gaseous Mo(C2Me2)(CO)5⁺ (doublet, cation of: (2-butyne)pentacarbonylmolybdenum) was studied in ωB97X-D3(BJ), where its minimum Hirshfeld spin population on a single CO ligand equals 0.00 and its max Hirshfeld ρ<sub>spin</sub> on one CO ligand equals 0.12.